r2SCAN + transition-state theory predicts that a-In-Ga-Mg-O (In:Ga:Mg = 1:1:1) containing an H_i defect (sample #5, 154 atoms) (remark: a learned potential made the glass; the activation energy is too high, to judge by measurements on In-Ga-Zn oxides) has a log10 of the defect diffusion coefficient in cm²/s at 100 °C, with the Fermi level at the CBM and trapping at charge -1 of -24.4, a log10 of the defect diffusion coefficient in cm²/s at 200 °C, with the Fermi level at the CBM and trapping at charge -1 of -19.2, a log10 of the defect diffusion coefficient in cm²/s at 300 °C, with the Fermi level at the CBM and trapping at charge -1 of -15.8 and a log10 of the defect diffusion coefficient in cm²/s at 400 °C, with the Fermi level at the CBM and trapping at charge -1 of -13.5.

r2SCAN ΔSCF on r2SCAN+rVV10 geometries gives a surface Al atom (bonded to F and 3 N; 1.7 Å below the adsorbate-free surface's top heavy atom; one of 2 alike) beside reacted HBr (split into Br (on Al) and H (on F)) on AlN(0001), with three F for every four top Al atoms (coverage 1.00 per nm²) (remark: its lab check passed, but had no case like this; the slab has an unscreened polarization field; the slab's own field lowers the top's lines by roughly 0.55 eV against the substrate's; its calibration, in a metal, may not carry over; other products may be lower) an Al 2p3/2 binding energy (referenced to the vacuum level of the adsorbate-free surface, calibrated to one measured line) of 79.78 eV.

r²SCAN predicts that the point defect Te_O in alpha-Al2O3 (space group R-3c) (spin-polarized, total moment 1 μB at charge state +3 and 0 μB at charge state +2, not the lowest-energy structure but a metastable one at charge state +2) (remark: one charge is never the lowest (negative U)) has a configuration-coordinate difference ΔQ between the q = +3 and q = +2 equilibrium geometries of 3.04 amu^½ Å and a largest shift in atomic position between the relaxed +3 and +2 charge states of 0.22 angstrom.

r2SCAN ΔSCF on r2SCAN+rVV10 geometries predicts that an O atom (in C6H17HfN2O; bonded to H and Hf; donating an H bond to O) of the adsorbed product of the step O-Hf(NEtMe)3* + H2O → O-Hf(NEtMe)2(OH)* + HNEtMe (earlier: Hf(NEtMe)4 binds at O-H and loses NEtMe as HNEtMe) on amorphous HfO2 with 6.7 OH per nm² (coverage 0.84 per nm²) (remark: not checked against measurements; one small patch, and a learned potential made the glass; the product may have lower forms) has an O 1s chemical shift referenced to the oxygen atom bonded to 2 H in the free H2O molecule of -4.68 eV, an O 1s CLS in the initial-state approximation, relative to O bonded to 2 H in an isolated H2O molecule of -1.34 eV and a final-state contribution to the O 1s core-level shift relative to O bonded to 2 H in gas-phase H2O of -3.34 eV.

LAK on r2SCAN geometries gives a Ga atom (bonded to 4 O; 3.57 Å from the defect) at an O vacancy holding two H (charge +2; as one H on metal and a hydroxyl; the missing O was bonded to 1 Ga and 3 Zn; nearest metals Zn at 1.8 Å, Zn at 1.9 Å, Ga at 2.2 Å, Zn at 2.9 Å and Ga at 3.3 Å) in amorphous In-Ga-Zn-O (In:Ga:Zn = 1:3:2) (remark: such values missed their lab check; a learned potential made the glass; the sign means little, as η is near 1) a gallium-71 quadrupolar coupling C_Q of -19.2 MHz.

PBE0-D4//rev-vdW-DF2 predicts that solid Mn(C11H12N)(CO)3 (molecular crystal, space group P-1, 2 formula units per primitive cell) (remark: the same calculation in rev-vdW-DF2 missed its lab check on differences between like compounds) has a static sublimation energy without vibrational contributions of 100.9 kJ/mol, an enthalpy change on sublimation at 298 K of 95.8 kJ/mol and a DFT-D4 dispersion term in the electronic sublimation energy of 107.5 kJ/mol.

transition-state theory on r2SCAN+rVV10 predicts that the reaction OH* + H2O2 → OOH* + H2O (surface group's replacement) on hydroxylated beta-Ga2O3 (010) surface with 5.8 terminal and 5.8 bridging OH groups per square nanometre (1.37 nm² slab cell) (remark: not checked against measurements; the products lie above the transition state) has a common logarithm of the rate constant in s⁻¹ for the adsorbed reactant to cross the barrier at 100 °C of 8.3, a common logarithm of the rate constant in s⁻¹ for the adsorbed reactant to cross the barrier at 200 °C of 9.2, a common logarithm of the rate constant in s⁻¹ for the adsorbed reactant to cross the barrier at 300 °C of 9.8 and a common logarithm of the rate constant in s⁻¹ for the adsorbed reactant to cross the barrier at 400 °C of 10.2.

r²SCAN predicts that an O atom (bonded to 3 In; 3.34 Å from the defect) at interstitial H (charge +1; as a hydroxyl; nearest metals In at 2.6 Å, In at 2.7 Å, In at 2.8 Å, In at 2.9 Å and In at 3.0 Å) in amorphous In-Zn-O with In:Zn = 5:1 (remark: such values missed their lab check; a learned potential made the glass) has a ¹⁷O quadrupolar coupling constant C_Q of 5.63 MHz and a quadrupolar asymmetry parameter ηQ of 0.54.

HSE gives the point defect Fe_Ta in B-Ta2O5 (remark: this method missed its lab check on levels) a ZPL (e⁻ capture at q = -1) of 3.61 eV, a lattice reorganization energy λ (e⁻ capture, initial q = -1) of 1.58 eV, an average phonon energy for electron capture in charge state -1 of 51 meV, a lower limit on the Huang–Rhys factor for electron capture by a center of charge -1 of 31.4, a classical activation energy for non-radiative electron capture by a centre of charge -1 of 0.65 eV and a vertical emission energy for radiative electron capture by the -1 state of 2.03 eV.

BEEF-vdW on rescaled rev-vdW-DF2 geometries gives outward diffusive transport of N at the mixed Co–Si termination of CoSi(100) (adsorbate density 5.1 N nm⁻² (4/cell), subsurface-to-surface path of the weakest-bound atom between its lowest-energy sites, initial depth up to 2.15 Å, remaining adsorbates on the surface) (remark: not checked against measurements; magnetic, but relaxed without spin; the saddle leads to a state with a displaced host atom) an overall energy barrier without zero-point correction of 0.21 eV.

r2SCAN with a full core hole gives an O atom (neighbours Ga at 1.81 Å (which has 4 O), Ga at 1.86 Å (3 O), In at 2.14 Å (6 O); 3.06 Å from the defect) at an O vacancy (charge 0; the missing O was bonded to 1 Ga and 2 Zn; nearest metals Ga at 1.4 Å, Zn at 1.8 Å, Ga at 2.9 Å, Zn at 3.1 Å and Ga at 3.8 Å) in reduced-density amorphous InGaZnO4 (ρ = 5.53 g cm⁻³) (1 eV smearing, energy calibration from the experimental ZnO peak position) (remark: such values missed their lab check; a learned potential made the glass) an oxygen K-edge XAS onset (0.25 Mb cross-section threshold) of 532.36 eV, a centre of gravity of the oxygen K-edge X-ray absorption spectrum over 528–548 eV of 538.95 eV, an oxygen K-edge absorption peak energy (1st of 3 peaks) of 533.7 eV, a photon energy of O K-edge absorption peak 2 of 3 of 538.4 eV and an O K-edge photoabsorption peak location (no. 3 of 3) of 545.2 eV.

HSE predicts that the B_Mg–H_i complex in B1 MgO (charge +1, spin 1/2, about Cs symmetry, nucleus: H with 1 O at 1.15 Å, part of the defect, 1.56 Å from the atom with the most spin) (remark: this charge is never the stable one) has a ¹H Fermi contact coupling of 191 MHz, an electron–nuclear dipolar coupling A_dip of ¹H (A∥ = A_iso + 2A_dip) of 44.0 MHz, a spin density integrated over the atom's Voronoi cell of 0.267 electrons, a Ns↑ − Ns↓ in the atom's PAW sphere of 0.052 electrons and a Np↑ − Np↓ in the atom's PAW sphere of 0.025 electrons.

GGA-PBEsol gives the point defect Ge_i in cubic CaF2 (lowest-energy state along the hop path) (remark: depends on the cell's size; not checked against measurements) a relaxation volume (charge state +2, electron reservoir at the VBM) of 23.2 Å3 and a defect relaxation volume in charge state +2 at EF = E_CBM of 44.8 Å3.

G0W0@ωB97X-D3(BJ)//ωB97X-D3(BJ) predicts that gaseous triazole (name: 1,2,4-triazole) has a binding energy of occupied level 1 counted down from the HOMO, degenerate levels counted once of 10.3 eV, a binding energy of occupied level 2 counted down from the HOMO, degenerate levels counted once of 10.9 eV, a binding energy of occupied level 3 counted down from the HOMO, degenerate levels counted once of 11.1 eV, a binding energy of occupied level 4 counted down from the HOMO, degenerate levels counted once of 12.3 eV, a binding energy of occupied level 5 counted down from the HOMO, degenerate levels counted once of 15.1 eV and a binding energy of occupied level 6 counted down from the HOMO, degenerate levels counted once of 15.8 eV.

DD-PBE0 on HSE06 geometries predicts that the Ti_Hf–V_O complex in zircon-type HfSiO4 (charge +1, spin 1/2, about Cs symmetry, nucleus: O with 1 Si at 1.65 Å, 1 Hf at 2.19 Å and 1 Ti at 2.19 Å, 2.19 Å from the atom with the most spin) has a Fermi contact hyperfine coupling a_iso of ¹⁷O of 5.34 MHz, a ¹⁷O anisotropic hfi parameter (A∥ − a)/2 of -1.32 MHz and a spin density integrated over the atom's Voronoi cell of 0.018 electrons.

PBEsol + Kubo-Greenwood gives randomly distributed W_Cu substitutional defects in Cu (space group Fm-3m) (c = 12.0/100 per lattice site, no phonons, direction-averaged) a residual resistivity ρ0 of 136 μΩ-cm and a residual resistivity per unit defect concentration of 11 μΩ cm per % of sites.

r2SCAN+rVV10 predicts that SiH3(NiPr2) adsorbed on Si(111), with one Cl on each top Si atom (coverage 0.87 per nm², intact) (remark: not checked against measurements; the gap nearly closes, so it's sensitive to the cell and method) has an adsorption energy, negative when adsorption is favourable of -0.43 eV.

RPBE//rev-vdW-DF2 gives CH3OH(ads) → CH2OH(ads) + H(ads) on Ru(10-15) with 1.2 nm⁻² of preadsorbed 2,4-dimethylpentadienyl (1.69 nm² cell, dmpd: 2,4-dimethylpentadienyl) (remark: any barrier to entering the layer is left out) an apparent activation barrier, referenced to the gas-phase reactant of 0.38 eV.

harmonic transition-state theory on RPBE//rev-vdW-DF2 gives the reaction Hf(NH)F2* + H* → Hf(NH)F* + HF* on the Hf/N-terminated HfN(100) surface (remark: freeing the products takes more than this barrier; a lower minimum lies just before the saddle; a reactant or product has no intact minimum) a log10 of the forward rate coefficient in s⁻¹ per surface site at 200 °C, for unit coverages of the reactants of -15.9, a log10 of the forward rate coefficient in s⁻¹ per surface site at 300 °C, for unit coverages of the reactants of -10.8 and a log10 of the forward rate coefficient in s⁻¹ per surface site at 400 °C, for unit coverages of the reactants of -7.2.

rev-vdW-DF2 on r2SCAN+rVV10 geometries predicts that Zr adatom on suspended single-layer 1H-MoS2 with a single Re_Mo substitution (remark: the same calculation in r2SCAN+rVV10 missed its lab check) has an energy of the transition state for crossing the sheet, with the free atom as zero of -1.95 eV and a relative energy of the pass-through transition state (zero: adatom on pristine sheet) of 1.45 eV.

ωB97M-V//ωB97X-D3(BJ) gives the product complex of the gas-phase protolysis Ru(Me-amd)2(CO)2 + (CH3)2NNH2 → Ru(CH3N(CH3)NH)(Me-amd)(CO)2 + HMe-amd (singlet; HMe-amd: N,N'-dimethylacetamidine, Me-amd: N,N'-dimethylacetamidinate) (remark: not checked against measurements) a H_rel (298 K, separated reactants as zero) of -31.2 kJ/mol.

r²SCAN gives an O vacancy near the interface of amorphous HfO2 on amorphous Al2O3 (0.9 Å into the amorphous Al2O3 from interface 1) (remark: one site in one model; a metastable level in HSE06; a lower structure may be missing; the same calculation in HSE06 missed its lab check) a (+2/+1) charge transition level above the a-HfO2 VBM of 3.09 eV.

r2SCAN+rVV10 on rev-vdW-DF2 geometries gives an ordered monolayer of the carboxylic acid C13H10O2 (R-COOH → RCOO* + H*, R = biphenyl-4-yl, H* on a surface anion) on uncoated rutile-phase SnO2(110) (grafting density 2.33 molecules/nm², 1 per simulation cell) (remark: not checked against measurements; sensitive to the slab's thickness) a reaction energy per molecule relative to the uncoated surface and gas-phase molecules (negative = favorable) of -3.34 eV.

r2SCAN+rVV10 gives wurtzite Al0.75Sc0.25N co-doped with Zn (4.17% of cation sites) and Si (4.17% of cation sites) (σ = 0, Al32Sc12Si2Zn2N48 SQS (one configuration), lowest path found for P reversal of 48 f.u., no constraint on the path) a cell volume per cation at the saddle point of 22.66 Å3, a c/a at the transition state of 1.532 and a calculated electronic band gap (at the transition state) of 2.8 eV.

optB88-vdW//rev-vdW-DF2 gives the reaction cyclo[C(CH3)(NCH3)N(CH3)SiH]* → SiHN(C(CH3)(NCH3))(CH3)* on Ni/Si-terminated NiSi(010) (axes b < a < c) (remark: not checked against measurements) a ΔEr (each adsorbed species calculated separately) of -0.65 eV.

r2SCAN+rVV10//rev-vdW-DF2 predicts that AlCl3(ads) → AlCl2(ads) + Cl(ads) on Ir(111) at an AlCl precoverage of 4.8 nm⁻² (simulation cell of 1.03 nm² in the surface plane) (remark: the same calculation in rev-vdW-DF2 missed its lab check on clean surfaces' barriers) has a reverse reaction barrier with respect to separately adsorbed products of 0.32 eV, an apparent activation barrier, referenced to the gas-phase reactant of -2.02 eV and a transition-state energy relative to that on the clean surface, both referenced to the gas phase of 0.13 eV.

r²SCAN predicts that a Ga atom (bonded to 4 O; 3.95 Å from the defect) at interstitial H (charge +1; as a hydroxyl; nearest metals Ga at 2.3 Å, Ga at 2.4 Å, Ga at 2.5 Å, Ga at 2.6 Å and Ga at 3.4 Å) in amorphous Ga-Zn-O with Ga:Zn = 5:1 (remark: not checked against measurements; a learned potential made the glass; includes a lasting rearrangement of the glass; without the cell's charged background, about 0.2 eV higher per unit of positive charge; with the core hole its sign may differ) has an initial-state contribution to the Ga 1s binding energy shift from the average over Ga atoms in the defect-free film of -0.29 eV and a defect-induced initial-state shift in the Ga 1s binding energy of the same atom of 0.01 eV.

r2SCAN with HSE06 band edges gives the point defect Ti_Ga in ordered Ga0.875Al0.125As (space group F-43m) (ordered alloy, 24g site with 4-fold As coordination, mean As distance 2.46 Å, growth regime giving the lowest formation energy, Ti and Ga chemical potentials of -2.13 and -0.9 eV referenced to the elemental phases) (remark: not checked against measurements) a defect formation energy of the +1 charge state for EF at the valence band edge of 1.09 eV, a defect formation energy of the 0 charge state for EF at the valence band edge of 1.69 eV, a defect formation energy of the -1 charge state for EF at the valence band edge of 2.96 eV and a formation energy (EF = Eg/2) of 1.69 eV.

HSE06 ΔSCF on r2SCAN+rVV10 geometries gives a C atom (in C5H5Mg; bonded to H, 2 C and Mg; one of 5 alike) of the adsorbed product of the step O-H* + MgCp2 → O-Mg(C5H5)* + CpH on hydroxylated (001) surface of anatase TiO2 with 4.7 terminal OH groups per nm² (θ = 0.78 nm⁻²) (remark: not checked against measurements; the real surface's full reconstruction is left out; the product may have lower forms) a C 1s binding energy minus that of C bonded to H, 2 C and Mg in gaseous MgCp2 of -1.27 eV.

r2SCAN+rVV10 gives the Pt(111)/w-Al0.67Sc0.33N(0001)/Pt(111) capacitor in short circuit (8 cation planes thick, ordered alloy with zigzag chains of the rarer cation, fcc Pt strained to fit the film, abrupt single-domain model, polarized from bottom to top, with one added H atom in the bottom electrode, one per 55 Å², neutral cell) (remark: not checked against measurements) an added-H to nearest-Pt distance (relaxed) of 1.82 angstrom.

r2SCAN on r2SCAN+rVV10 geometries predicts that a W atom (in Cl4W; bonded to 4 Cl, and to 4 Co of the surface) of the adsorbed product of the step WCl5 → WCl4* + Cl* on pristine Co(0001) (θ = 1.19 nm⁻²) (remark: the program warned about the relaxation's electronic state; the product may have lower forms; may include a change of magnetic state) has a Bader charge on core-ionised W, counting the hole's positive charge of 1.04 e, a local spin moment ms(W) with the core hole present of 1.21 μ_B and a number of electrons gained by the adsorbate on core-hole formation from Bader analysis, which overestimates the charge transfer of 1.28.

rev-vdW-DF2 gives a single Ni adatom on 2% biaxially tensile-strained freestanding monolayer 2H-MoS2 (remark: not checked against measurements) an uncharged-defect formation energy (μ_Ni from bulk fcc Ni) of 1.37 eV.